Calculated properties

## huntite-type LaSc3(BO3)4
Boltzmann equation in the hybrid HSE06 results
proportion of lattice thermal conductivity due to interband phonon tunnelling at room temperature (Boltzmann transport, HSE06): 17.00 %
κ_ph anisotropy ratio (max/min, 300 K, HSE06-BTE): 1.01
lowest principal lattice thermal conductivity (LTC) at room temperature from an HSE06 phonon BTE calculation: 3.47 W/mK
HSE06-BTE average phonon linewidth normalized by frequency at room temperature: 2.20 %
average lattice thermal conductivity at room temperature (HSE06): 3.48 W/mK
expt.: LaSc3(BO3)4 (monoclinic, C2/c): thermal conductivity = 3.2 W/(m K) (single crystal, 300 K, undoped)

## hexagonal perovskite Ba5Ta4O15
Boltzmann equation in the hybrid HSE06 results
proportion of lattice thermal conductivity due to interband phonon tunnelling at room temperature (Boltzmann transport, HSE06): 17.44 %
κ_ph anisotropy ratio (max/min, 300 K, HSE06-BTE): 1.70
lowest principal lattice thermal conductivity (LTC) at room temperature from an HSE06 phonon BTE calculation: 1.81 W/mK
HSE06-BTE average phonon linewidth normalized by frequency at room temperature: 2.30 %
average lattice thermal conductivity at room temperature (HSE06): 2.66 W/mK

## rhombohedral Sc2SiTe (R-3m, #166)
Boltzmann equation in the hybrid HSE06 results
proportion of lattice thermal conductivity due to interband phonon tunnelling at room temperature (Boltzmann transport, HSE06): 0.87 %
HSE06-BTE average phonon linewidth normalized by frequency at room temperature: 0.83 %

## polar Dion–Jacobson phase CsNdNb2O7
Boltzmann equation in the hybrid HSE06 results
proportion of lattice thermal conductivity due to interband phonon tunnelling at room temperature (Boltzmann transport, HSE06): 16.62 %
κ_ph anisotropy ratio (max/min, 300 K, HSE06-BTE): 3.92
lowest principal lattice thermal conductivity (LTC) at room temperature from an HSE06 phonon BTE calculation: 0.83 W/mK
HSE06-BTE average phonon linewidth normalized by frequency at room temperature: 3.09 %
average lattice thermal conductivity at room temperature (HSE06): 2.35 W/mK

## monoclinic Y4In2O (P21/m, #11)
Boltzmann equation in the hybrid HSE06 results
proportion of lattice thermal conductivity due to interband phonon tunnelling at room temperature (Boltzmann transport, HSE06): 5.73 %
HSE06-BTE average phonon linewidth normalized by frequency at room temperature: 1.63 %

## hexagonal Sr3AlN3 (P63/m, #176)
Boltzmann equation in the hybrid HSE06 results
proportion of lattice thermal conductivity due to interband phonon tunnelling at room temperature (Boltzmann transport, HSE06): 4.77 %
κ_ph anisotropy ratio (max/min, 300 K, HSE06-BTE): 1.69
lowest principal lattice thermal conductivity (LTC) at room temperature from an HSE06 phonon BTE calculation: 3.89 W/mK
HSE06-BTE average phonon linewidth normalized by frequency at room temperature: 2.12 %
average lattice thermal conductivity at room temperature (HSE06): 4.8 W/mK

## Ba2HfO4 (I4/mmm)
Boltzmann equation in the hybrid HSE06 results
proportion of lattice thermal conductivity due to interband phonon tunnelling at room temperature (Boltzmann transport, HSE06): 7.63 %
κ_ph anisotropy ratio (max/min, 300 K, HSE06-BTE): 1.34
HSE06 lattice thermal conductivity along the least conductive direction at room temperature: 3.13 W/mK
HSE06-BTE average phonon linewidth normalized by frequency at room temperature: 3.71 %
HSE06-BTE ⟨κ_l⟩ at room temperature: 3.84 W/mK

## ZnInAsSe (R3m)
Boltzmann equation in the hybrid HSE06 results
proportion of lattice thermal conductivity due to interband phonon tunnelling at room temperature (Boltzmann transport, HSE06): 0.93 %
κ_ph anisotropy ratio (max/min, 300 K, HSE06-BTE): 1.04
lowest principal lattice thermal conductivity (LTC) at room temperature from an HSE06 phonon BTE calculation: 9.34 W/mK
HSE06-BTE average phonon linewidth normalized by frequency at room temperature: 1.61 %
HSE06-BTE ⟨κ_l⟩ at room temperature: 9.48 W/mK
directionally averaged HSE06 κ_L at room temperature with 20 nm grains: 2.41 W/mK

## tetragonal CuIn2PSe2 (I-4m2, #119)
Boltzmann equation in the hybrid HSE06 results
proportion of lattice thermal conductivity due to interband phonon tunnelling at room temperature (Boltzmann transport, HSE06): 1.03 %
κ_ph anisotropy ratio (max/min, 300 K, HSE06-BTE): 1.44
lowest principal lattice thermal conductivity (LTC) at room temperature from an HSE06 phonon BTE calculation: 6.13 W/mK
HSE06-BTE average phonon linewidth normalized by frequency at room temperature: 2.47 %
average lattice thermal conductivity at room temperature (HSE06): 7.92 W/mK

## tetragonal AgZn2InTe4 (I-42m, #121)
Boltzmann equation in the hybrid HSE06 results
proportion of lattice thermal conductivity due to interband phonon tunnelling at room temperature (Boltzmann transport, HSE06): 1.90 %
κ_ph anisotropy ratio (max/min, 300 K, HSE06-BTE): 1.02
lowest principal lattice thermal conductivity (LTC) at room temperature from an HSE06 phonon BTE calculation: 4.23 W/mK
mean fractional phonon linewidth ⟨Γ/ω⟩ at room temperature from HSE06: 1.5 %
HSE06-BTE ⟨κ_l⟩ at room temperature: 4.28 W/mK

## Ga4GeSb2Te (I-42m)
Boltzmann equation in the hybrid HSE06 results
proportion of lattice thermal conductivity due to interband phonon tunnelling at room temperature (Boltzmann transport, HSE06): 0.70 %
κ_ph anisotropy ratio (max/min, 300 K, HSE06-BTE): 1.12
lowest principal lattice thermal conductivity (LTC) at room temperature from an HSE06 phonon BTE calculation: 12.02 W/mK
HSE06-BTE average phonon linewidth normalized by frequency at room temperature: 0.74 %
HSE06-BTE ⟨κ_l⟩ at room temperature: 12.99 W/mK
directionally averaged HSE06 κ_L at room temperature with 20 nm grains: 2.73 W/mK

## orthorhombic Cd2SnSiN4 (Pmn21, #31)
Boltzmann equation in the hybrid HSE06 results
proportion of lattice thermal conductivity due to interband phonon tunnelling at room temperature (Boltzmann transport, HSE06): 0.51 %
κ_ph anisotropy ratio (max/min, 300 K, HSE06-BTE): 1.28
HSE06 lattice thermal conductivity along the least conductive direction at room temperature: 19.5 W/mK
HSE06-BTE average phonon linewidth normalized by frequency at room temperature: 0.63 %
HSE06-BTE ⟨κ_l⟩ at room temperature: 22.71 W/mK

## cubic CaPo (Fm-3m, #225)
Boltzmann equation in the hybrid HSE06 results
proportion of lattice thermal conductivity due to interband phonon tunnelling at room temperature (Boltzmann transport, HSE06): 0.76 %
κ_ph anisotropy ratio (max/min, 300 K, HSE06-BTE): 1.00
HSE06 lattice thermal conductivity along the least conductive direction at room temperature: 7.50 W/mK
HSE06-BTE average phonon linewidth normalized by frequency at room temperature: 2.37 %
HSE06-BTE ⟨κ_l⟩ at room temperature: 7.53 W/mK

## hexagonal CaZnOS (P63mc, #186)
Boltzmann equation in the hybrid HSE06 results
proportion of lattice thermal conductivity due to interband phonon tunnelling at room temperature (Boltzmann transport, HSE06): 1.83 %
κ_ph anisotropy ratio (max/min, 300 K, HSE06-BTE): 1.31
lowest principal lattice thermal conductivity (LTC) at room temperature from an HSE06 phonon BTE calculation: 5.49 W/mK
HSE06-BTE average phonon linewidth normalized by frequency at room temperature: 1.75 %
average lattice thermal conductivity at room temperature (HSE06): 6.6 W/mK

## monoclinic NiMnIn2O6 (P21/c, #14)
Boltzmann equation in the hybrid HSE06 results
proportion of lattice thermal conductivity due to interband phonon tunnelling at room temperature (Boltzmann transport, HSE06): 19.00 %
mean fractional phonon linewidth ⟨Γ/ω⟩ at room temperature from HSE06: 4.0 %

## chalcopyrite CdSnP2 (I-42d)
Boltzmann equation in the hybrid HSE06 results
proportion of lattice thermal conductivity due to interband phonon tunnelling at room temperature (Boltzmann transport, HSE06): 0.64 %
maximum-to-minimum directional phonon thermal conductivity ratio at room temperature from HSE06: 1.05
HSE06 lattice thermal conductivity along the least conductive direction at room temperature: 19.39 W/mK
mean fractional phonon linewidth ⟨Γ/ω⟩ at room temperature from HSE06: 0.5 %
HSE06-BTE ⟨κ_l⟩ at room temperature: 19.73 W/mK
expt.: thermal conductivity = 14 W/(m K) (chalcopyrite, 300 K)